HSE06 hybrid DFT gives ZnGa3Al12 (P4/mmm) a density of states within about 0.4 eV of the Fermi level of 0.318 states/eV per atom.
PET-OMat-S (machine-learned potential) gives Ti4NiBi2 intermetallic (I4/mcm) a volume of 19.5 Å³ per atom.